Computed values

Within r2SCAN, Al substituting for Ni at the Σ5 (310)[001] symmetric tilt grain boundary in CsCl-type NiAl (substituting for Ni 2.0 Å from the boundary plane, one antisite atom per 0.78 nm²) (remark: not checked against measurements) is found to have a bulk-to-segregation-site energy difference for the solute, substitutional in bulk NiAl as reference (negative = exothermic segregation) of -0.27 eV.